a collision-limit estimate on CCSD(T)//PBE0-D3(BJ) predicts that the gas-phase reaction Hf(OMe)3(OEt) → Hf(OMe)3 + OEt (remark: not checked against measurements) has a log10 k∞ (s⁻¹), upper bound, 200 °C of -35.1, a log10 k∞ (s⁻¹), upper bound, 300 °C of -25.4 and a log10 k∞ (s⁻¹), upper bound, 400 °C of -18.5.
r2SCAN ΔSCF on r2SCAN+rVV10 geometries predicts that a surface W atom (bonded to 10 W, and to Ru of the adsorbate; 0.1 Å above the adsorbate-free surface's top heavy atom) beside the adsorbed product of the step Ru(dmbd)(CO)3 → Ru(dmbd)(CO)2* + CO* (dmbd = 2,3-dimethylbutadiene) on adsorbate-free W(110) (coverage 0.88 per nm²) (remark: its lab check passed, but had no case like this; the product may have lower forms) has a BE(W 4f7/2) relative to the Fermi edge with single-line experimental calibration of 31.43 eV, a ΔBE(W 4f7/2) vs. the substrate peak of 0.04 eV, an initial-state W 4f7/2 chemical shift referenced to the substrate signal of 0.16 eV and a relaxation contribution to the W 4f7/2 chemical shift with respect to the substrate peak of -0.12 eV.
CCSD(T)//ωB97X-D3(BJ) predicts that the silyl-transfer reaction BBr₃ + Si₂Cl₆ → BBr₂SiCl₃ + SiBrCl₃ in the gas phase (remark: not checked against measurements) has a ΔrH(298 K) of -12.7 kJ/mol.
r2SCAN gives magnesium impurity at the CSL Σ5 (310)[001] symmetric tilt boundary in fcc rhodium (substituting for Rh 2.3 Å from the boundary plane, one solute atom per 0.91 nm²) (remark: this method missed its lab check) an energy of the segregated solute minus that of the solute on a substitutional site in bulk Rh of -0.08 eV.
RPBE//rev-vdW-DF2 gives *CH₃CH₂I → *C₂H₅ + *I on CH₂CHCH₂*-precovered Mo(110), 2.7 CH₂CHCH₂* nm⁻² (1.12 nm² cell) (remark: not checked against measurements) an energy change of the surface reaction, each species adsorbed on its own of -1.50 eV.
RPBE + defect scattering theory predicts that a defect pair of a vacant Al site and N at an interstitial site (Va_Al–Nᵢ) in AuAl in P2₁/m, #11 (vacancy on the 2e Al site whose nearest neighbor is Au at 2.61 Å, cell with β = 92°) (remark: not checked against measurements; a host atom left its site as it relaxed; may depend on the cell's size; only metastable, as the same atoms are lower as a pair) has a direction-averaged residual resistivity per atomic percent in the dilute limit of 32.1 μΩ cm per at.%.
PBEsol ΔSCF on r2SCAN+rVV10 geometries predicts that a Ta atom (in Cl4Ta; bonded to 4 Cl, and to O of the surface) of the adsorbed product of the step O-H* + TaCl5 → O-TaCl4* + HCl on amorphous Ta₂O₅ with 4.7 OH groups/nm² (coverage 0.79 per nm²) (remark: its lab check passed, but had no case like this; one small patch, and a learned potential made the glass; the surface is metastable, as it has a lower form; the product may have lower forms; less sure for a transition metal in a compound) has a ΔBE(Ta 4f7/2) vs. the substrate peak of 0.30 eV.
HSE06 on r2SCAN geometries predicts that 4H-SiC:O (P63mc, [O] = 3.0×10²¹ cm⁻³, 6.25% of C sites) (periodic array of neutral dopants, site beside 4 Si (hexagonal), at the undoped r2SCAN lattice, site symmetry m, no spin-orbit coupling) (remark: not checked against measurements) has a calculated undoped host band gap of 3.137 eV.
harmonic transition-state theory on RPBE//rev-vdW-DF2 gives the reaction AlH(iPr-amd)* → Al(iPr-amd)* + H* on Al/Cu-terminated η2-CuAl(001) (axes b < c < a) (iPr-amd: N,N'-diisopropylacetamidinate) (remark: the barrier may be far too high, as the path may not begin at the reactant's lowest pose) a log10 of the forward rate constant in s⁻¹ at 200 °C of 12.7, a log10 of the forward rate constant in s⁻¹ at 300 °C of 13.1, a log10 of the forward rate constant in s⁻¹ at 400 °C of 13.1 and a log10 of the reverse rate constant in s⁻¹ at 300 °C, per site at unit coverages of 12.9.
rev-vdW-DF2 gives an ordered monolayer of the aminosilane C10H16F9NSi (O-H* + R-SiMe2(NMe2) → O-SiMe2R* + HNMe2, R = 1H,1H,2H,2H-perfluorohexyl) on 4H-polytype SiC(0001) with every topmost Si atom bearing one OH (3.05 molecules per nm², 1 per cell) (remark: on the hexagonally stacked one of this polytype's two terraces) a total number of gauche linkages in the tails of 0 per cell, an average number of bonds formed with the substrate of 1 per molecule and an adsorbate–substrate bond distance r(Si–O) of 1.68 Å.
r2SCAN+rVV10 predicts that the etch step COF2(g) → COF (on 1 As) + F (on 1 Ga) (COF2 breaking its C-F bond) on GaAs(110) (clean surface) (1.35 nm² cell) (remark: its k-points omit Γ, so the gap may be too wide) has a calculated electronic band gap of the thin slab prior to the step, with surface states included of 1.69 eV and a calculated post-reaction thin-slab bandgap (products adsorbed, surface states included) of 1.66 eV.
r2SCAN gives I diffusing interstitially in titanium trialuminide in I4/mmm, #139 (at rest I takes a site of Al and pushes that atom out, at the highest saddle for diffusion in three dimensions, I next to 5 Al and 4 Ti, host Al displaced off the lattice sites) a d_min(I-Al) of 2.47 Å, a d_min(I-Ti) of 2.72 Å and an I–vacancy distance (vacancy on the nearest ideal Al site) of 0.57 Å.
r2SCAN predicts that an O atom (bonded to 2 In and 1 Ga; 3.60 Å from the defect) at an O vacancy (charge +2; the missing O was bonded to 3 In and 1 Ga; nearest metals In at 2.1 Å, In at 2.2 Å, In at 2.6 Å, Ga at 2.6 Å and In at 3.6 Å) in amorphous oxide of In and Ga in the atomic ratio 3:1 (remark: such values missed their lab check; a learned potential made the glass) has a ¹⁷O quadrupolar coupling constant C_Q of 3.83 MHz and an asymmetry ηQ of the quadrupole coupling tensor of 0.45.
r2SCAN+rVV10//rev-vdW-DF2 gives dissociation of adsorbed Ru(acac)2(CO)₂ into Ru(CH₃C(O)CHC(CH₂)O)(acac)(CO)₂* and H* over Ru(0001) at a precoverage of 5.7 NH per nm² (1.59 nm² cell, acac: acetylacetonate) (remark: the same calculation in rev-vdW-DF2 missed its lab check on clean surfaces' barriers; any barrier to entering the layer is left out) a transition-state level on the energy profile, with the gas-phase reactant as zero of -2.85 eV.
r2SCAN gives a Ga atom (neighbours O at 1.88, 1.99, 2.03 and 2.06 Å; H at 1.58 Å; nearest metal Zn at 2.92 Å; 1.58 Å from the defect) at an O vacancy holding one H (charge +1; as H on metal; the missing O was bonded to 1 In and 2 Ga; nearest metals Ga at 1.9 Å, Ga at 2.2 Å, In at 2.8 Å, In at 3.4 Å and In at 3.5 Å) in amorphous In-Ga-Zn oxide (In:Ga:Zn = 3:1:1) (remark: such values missed their lab check; a learned potential made the glass) a ⁷¹Ga quadrupolar coupling constant C_Q of -32.1 MHz and an asymmetry ηQ of the quadrupole coupling tensor of 0.43.
r2SCAN+rVV10 predicts that the band of the Si-N stretch of NH2 bonded to Si (mixed with the motion of the slab's own bonds; 6 modes per cell) at the reacting site before the step N-H* + HfBr4 → N-HfBr3* + HBr on β-Si3N4(0001) with 6.0 NH2 and 6.0 NH per nm² (1.5 nm² cell) (remark: such values missed their lab check in r2SCAN+rVV10) has a lowest harmonic frequency in the band of 825 1/cm, a ν̃_harm of the band's highest-wavenumber component of 848 1/cm, a harmonic vibrational wavenumber for light polarised along the surface normal of 848 1/cm and a ν̃_harm for in-plane polarised light of 833 1/cm.
LAK on r2SCAN geometries gives an O atom (bonded to 3 Ga at 1.87 to 2.27 Å) in amorphous oxide of In and Ga in the atomic ratio 1:5 (defect-free, quenched sample 7) (remark: such values missed their lab check; a learned potential made the glass) a ¹⁷O quadrupolar coupling constant C_Q of 5.54 MHz.
PBEsol on HSE06 geometries gives a defect pair of a vacant N site and a Hf substitutional on Al (VN–HfAl) in aluminum nitride (charge +1, spin 1/2, about Cs symmetry, nucleus: Al with 4 N at 1.87 to 1.90 Å, 5.34 Å from the atom with the most spin, mean of 2 alike) an e²qQ/h of ²⁷Al of 1.77 MHz and an atomic spin population (Voronoi partitioning) of 0.007 electrons.
PBEsol predicts that the solute element Co at the (111)-oriented free surface of copper in Fm3̄m, #225 (unreconstructed, with the B step (close-packed, with a triangular microfacet), on the vicinal (332) surface with terraces 11.7 Å wide, one Co per 7.6 Å of step, with Co as an adatom on the terrace, in an hcp hollow) (remark: converged only to about 0.04 eV) has a work function change relative to the clean surface of -0.36 eV.
DD-RSH-CAM predicts that Fe at an interstitial site (Feᵢ) in Al₇BN₈ in Cm, #8 (an ordered alloy) (remark: a lower state may be missing; less sure for a partly filled d or f shell; the carriers may be the host's own; a charge may not be stable; this method missed its lab check) has a (2-/3-) level relative to the valence band maximum of 5.34 eV and a (2-/3-) level's depth below the conduction band minimum of 0.55 eV.
r2SCAN gives bulk GaP (F-43m) in which Zn substitutes for 6.25% of the Ga (N_Zn = 1.5×10²¹ cm⁻³) (periodic array of neutral dopants, at the undoped r2SCAN lattice) (remark: the same calculation in HSE06 missed its lab check) a change in conductivity effective mass on including SOC (pristine host, rigid-band model, same hole density) of 3 %.
ωB97M-V/SMD//B3LYP-D4 with no outer waters gives the aqueous conversion of [Sn(C2H3O2)(OH)4(H2O)]⁻ (octahedral, singlet, ligand bound by 1 carboxyl O) to [Sn(C2H3O2)(OH)4]⁻ (octahedral, singlet, ligand bound by 2 carboxyl O) (balanced by liquid water; ligand, in any protonation state: acetate) (remark: not checked against measurements) a standard Gibbs energy difference (products − reactants) at 25 °C of -11.2 kJ/mol.
HSE06-D3(BJ) on r2SCAN+rVV10 geometries gives a parallel bilayer of WSi2N4 sliding from AbBcBbA BcCaCcB to AbBcBbA CaAbAaC stacking (at -2% biaxial strain, sites lettered from the bottom, anions in capitals) (remark: not checked against measurements) a change in the electrostatic potential discontinuity, top-side minus bottom-side vacuum of -204.7 mV and a switchable P_2D (half the absolute change in vertical dipole per area) of 0.906 pC/m.
r2SCAN+rVV10 predicts that Ca-Si co-doped wurtzite GaN with 8.33% Ca and 8.33% Si on the cation sites ((0001) film at 0% biaxial strain, one quasi-random Ga40Ca4Si4N48 cell, uniform polarization reversal through the layered hexagonal structure) has a mean anion–cation relative displacement of 1.284 Å and an effective charge per anion over the polarisation reversal path of -2.98 e.
r2SCAN ΔSCF on r2SCAN+rVV10 geometries predicts that a surface Al atom (bonded to 6 Al, and to Cl of the adsorbate; 0.3 Å above the adsorbate-free surface's top heavy atom) beside the adsorbed product of the step WCl5 → WCl4* + Cl* on adsorbate-free Al(111) (coverage 0.91 per nm²) (remark: its lab check passed, but had no case like this; the product may have lower forms) has a BE(Al 2p3/2) relative to the Fermi edge with single-line experimental calibration of 73.01 eV, a ΔBE(Al 2p3/2) vs. the substrate peak of 0.36 eV, an initial-state Al 2p3/2 chemical shift referenced to the substrate signal of 0.27 eV and a relaxation contribution to the Al 2p3/2 chemical shift with respect to the substrate peak of 0.09 eV.
DD-r2SCAN + one-dimensional multiphonon theory with HSE06 coupling predicts that a defect pair of antisite Zn on the Ga sublattice and a N substitutional on O (ZnGa–NO) in IGZO in P2/m, #10 (with its cations ordered, on the O site with 2 Ga + 2 Zn neighbours at a mean 1.99 Å, net spin 2 μB at charge 0 and 1 μB at charge -1, in a metastable form at charge -1) (remark: one charge is never the lowest (negative U); the pair isn't bound at some charges; from an extrapolated curve; other routes probably dominate; such values missed their lab check badly, and real capture can be far faster) has a direct nonradiative multiphonon hole capture cross section at T = 300 K, initial charge state -1 of 2.2e-17 cm².
r2SCAN+rVV10 gives Y-substituted wurtzite ZnO (cation-site fraction 4.17%) with compensating cation vacancies (cation-site fraction 2.08%) (stress-free, one quasi-random Zn45Y2O48 cell) (remark: not checked against measurements) a cell parameter a of 3.242 Å and a c-axis lattice constant of 5.183 Å.
r2SCAN ΔSCF on r2SCAN+rVV10 geometries predicts that a surface Si atom (bonded to 4 Ni and Si, and to C of the adsorbate; level with the adsorbate-free surface's top heavy atom) beside intact adsorbed CoCp2 on bare NiSi (010) substrate (Pnma axes, b < a, c) (coverage 0.89 per nm²) (remark: its lab check passed, but had no case like this; the thin slab distorts; the surface is metastable, as it has a lower form; partly dissociated, with a bond stretched by over 18%; a bond of the surface opens) has a BE(Si 2p3/2) relative to the Fermi edge with single-line experimental calibration of 99.43 eV, a ΔBE(Si 2p3/2) vs. the substrate peak of -0.13 eV, an initial-state Si 2p3/2 chemical shift referenced to the substrate signal of -0.10 eV and a relaxation contribution to the Si 2p3/2 chemical shift with respect to the substrate peak of -0.03 eV.
r2SCAN+rVV10 predicts that a bilayer of HfSSe (S-Hf-Se from the bottom) sliding from AbC AbC to AbC BcA stacking (sites lettered from the bottom, anions in capitals) (remark: not checked against measurements) has an absolute value of the vacuum potential step across an isolated HfSSe layer held at this lattice of 0.055 V, a change in the electrostatic potential discontinuity, top-side minus bottom-side vacuum of -41.8 mV, a switchable P_2D (half the absolute change in vertical dipole per area) of 0.185 pC/m, a binding energy between the layers in AbC AbC stacking of 17.31 meV/Å², a sliding energy barrier from AbC AbC stacking of 25.40 meV per unit cell and an area-normalised sliding barrier from the AbC AbC stacking of 2.158 meV/Å².
rev-vdW-DF2 gives Co adatom on monolayer WS₂, biaxial tensile strain ε = 1.5%, single-adatom limit (remark: the same calculation in r2SCAN+rVV10 missed its lab check on metal adatoms) an adatom adsorption energy E_ads (gas-phase atom as zero, negative if bound) of -2.552 eV.
HSE06+D3(BJ) gives sulfur on the oxygen site near the a-HfO₂/1L-WS₂ interface (0.7 Å into the amorphous HfO2 from interface 1, at a site bonded to 2 Hf) (remark: one site in one model; a metastable level; this method missed its lab check) a defect level (+1/0) above the valence band edge of monolayer WS₂ of 0.33 eV, an ε(+1/0) below the CBM of monolayer WS₂ of 1.74 eV, a (+1/0) charge transition level above the VBM of amorphous HfO₂ of 1.59 eV and an EC − Et (+1/0, a-HfO₂) of 3.96 eV.
r2SCAN with half a core hole gives an O atom (neighbours In at 2.06 Å (which has 5 O), In at 2.17 Å (6 O), In at 2.25 Å (6 O), In at 2.30 Å (5 O)) in amorphous oxide of In and Zn in the atomic ratio 2:1 (defect-free, quenched sample 7, 1 eV broadening, energy scale calibrated to ZnO's measured peak) (remark: not checked against measurements; a learned potential made the glass) an absolute height of the 1st of 4 peaks in the oxygen K-edge absorption spectrum of 1.45 Mb, an oxygen K-edge photoabsorption cross section at peak 2 of 4 of 0.77 Mb, a σ_peak (O K-edge XAS, peak 3 of 4) of 0.68 Mb and an oxygen K-edge X-ray absorption cross section at peak 4 of 4 of 0.51 Mb.